DFT results

the Sr2CoH6(111) surface (space group No. 225) (film thickness 12.9 Å) was studied in DFT-LDA, where its electron work function equals 1.1 eV.